Calculated properties

According to HSE06 hybrid DFT, Fr4CuBr3 (Cmmm) has a computed bandgap of 2.5 eV.
According to RS-DDH, Ba2YInAg2S2Se4 (C2/m) has a computed bandgap of 1.5 eV.
At the r2SCAN+D3(BJ) level, Cs2Ga2AsPO (Cm) shows a computed bandgap of 1.4 eV.
According to HSE06 hybrid DFT, the Ta3W2C5(010) surface (Immm) (8.8 Å film) has a computed bandgap of 0.0 eV.